When a sheet of SnSSe [P3m1] (1 layer) is calculated with DFT-LDA, the formation energy is -0.37 eV per atom.